## (Ti_MoV_Te) pair in suspended monolayer 2H-MoTe2
rev-vdW-DF2 results
remark: such values missed their lab check
transition level above valence band (0/-1): 0.60 eV
transition level below conduction band (0/-1): 0.50 eV

## Al8SbAs7 (space group F-43m), Ti on Al's site, an ordered alloy, on the 16e site with 4 As neighbours at a mean 2.48 Å
DD-RSH-CAM results
remark: less sure for a partly filled d or f shell; a charge may not be stable; this method missed its lab check
transition level above valence band (+1/0): 0.10 eV
transition level below conduction band (+1/0): 1.69 eV

## zircon-type ZrSiO4, Cl at an interstitial site
G₀W₀@r²SCAN + r²SCAN relaxation energies results
remark: a lower state may be missing; an unsure finite-size correction; the host's gap may be too narrow; not converged with the cell's size; not checked against measurements
transition level above valence band (+4/+3): 0.42 eV
transition level above valence band (+3/+1): 1.60 eV

## Si2CN4 (space group Aea2), In on C's site
r²SCAN with HSE06 band edges results
remark: an unsure finite-size correction; the carriers may be the host's own; a charge may not be stable; the host's gap may be too narrow; this method missed its lab check
transition level above valence band (-2/-3): 4.60 eV
transition level below conduction band (-2/-3): 1.17 eV

## monoclinic hafnium oxide (space group P21/c, monoclinic), Ti–In defect pair (Ti_Hf–In_Hf), lowest-energy configuration for each charge state
hybrid DFT (HSE06) results
remark: the pair may not be bound; not checked against measurements
transition level above valence band (-1/-2): 4.05 eV
pressure coefficient of the transition level's height above the valence band (-1/-2): 23 meV/GPa
pressure coefficient of the transition level's depth below the conduction band (-1/-2): -23 meV/GPa

## extra Si atom at an interstitial site inside free-standing monolayer WSi2N4
rev-vdW-DF2 results
remark: the same atoms are lower as another defect; such values missed their lab check
transition level above valence band (+1/0): 0.43 eV
transition level below conduction band (+1/0): 1.65 eV
transition level relative to the vacuum level (+1/0): -4.92 eV
transition level above valence band (0/-1): 1.91 eV
transition level below conduction band (0/-1): 0.17 eV
transition level relative to the vacuum level (0/-1): -3.44 eV

## monoclinic gallium oxide, P incorporated on the O sublattice, on O bonded to 4 Ga at 2.01 Å on average, magnetization 0 μB per cell at charge +5 and 1 μB per cell at charge +4
HISS results
remark: it has rearranged away from the named sites; the same atoms are lower as another defect; one charge is never the lowest (negative U); an unsure charge correction; this method missed its lab check
transition level above valence band (+5/+4): 3.50 eV
transition level below conduction band (+5/+4): 1.89 eV

## 4% biaxially tensile-strained free-standing ML 2H-WS2 containing one Ta_W defect
r²SCAN+rVV10 results
remark: such values missed their lab check
transition level above valence band (0/-1): 0.47 eV
transition level below conduction band (0/-1): 0.54 eV
transition level relative to the vacuum level (0/-1): -5.22 eV

## aluminum nitride, H–Mg defect pair (H_i–Mg_Al), total spin moment of 1 μB in the -1 charge state and 0 μB in the -2 charge state
hybrid DFT (HSE06) results
remark: one charge is never the lowest (negative U); the pair isn't bound at some charges
transition level above valence band (-1/-2): 2.89 eV
transition level below conduction band (-1/-2): 2.71 eV

## MgZnO2 (space group Pmc21), Mo on Zn's site, an ordered alloy
hybrid DFT (HSE06) results
remark: less sure for a partly filled d or f shell; the host's gap may be too narrow
transition level above valence band (+3/+2): 1.30 eV
transition level below conduction band (+3/+2): 2.57 eV

## zinc oxide, vacancy–Cu defect pair (Va_Zn–Cu_Zn), total spin moment of 4 μB in the +1 charge state and 3 μB in the 0 charge state
HISS results
remark: the spin is unsure; this method missed its lab check
transition level above valence band (+1/0): 0.88 eV
transition level below conduction band (+1/0): 2.58 eV

## rhombohedral lanthanum aluminate, H–Ca defect pair (H_i–Ca_La), lowest-energy configuration for each charge state
hybrid DFT (HSE06) results
remark: not checked against measurements
transition level above valence band (+1/0): 0.17 eV